DFT results

Al3P2As (space group Pmn21, No. 31), (100) face, 3.9-Å-thick slab; RPBE; IP: 5.8 eV
Ta2Se (space group P4/nmm, No. 129), (100) face, 5.0-Å-thick slab; r²SCAN (remark: doubtful: it includes the strain energy of another functional's geometry); surface formation energy: 1.9 J m⁻²
Sn2Ge4Te3Se3 (space group Cm); HSE03 (remark: doubtful: it includes the strain energy of another functional's geometry); energy of mixing ΔE_mix (reference states: SnGe2Te3 and SnGe2Se3, both in space group Cm): 2.137 meV per atom
Ga8Se5S3, neutral S vacancy (site 1 of 3) in a sheet, 32-atom cell; r2SCAN+D3(BJ); electron affinity: 4.9 eV